When Y₃Ag₃Al₈ (No. 71) is calculated with r2SCAN, the real part of the relative permittivity at 633 nm is -0.45 and the imaginary part of the dielectric function at 633 nm is 28.
When ScTiRhPt (No. 216) is calculated with r2SCAN, the imaginary part of the interband dielectric function at 3 eV is 11 and the imaginary part of the interband dielectric function at 5 eV is 11.
When K₂Np₂VS₆ (No. 12) is calculated with r2SCAN+rVV10, the ⟨V_Bader⟩(K) is 21.6 Å³, the ⟨V_Bader⟩(Np) is 19.1 Å³, the ⟨V_Bader⟩(V) is 11.3 Å³ and the ⟨V_Bader⟩(S) is 31.3 Å³.
We ran r2SCAN on ZrGeAs (Pnma) and found that its volume-specific absorption cross-section σ_abs/V of a small sphere in H₂O (400–700 nm) is 7.9 μm²/μm³ and its volume-specific absorption cross-section σ_abs/V of a small sphere in H₂O (700–1350 nm) is 5.1 μm²/μm³.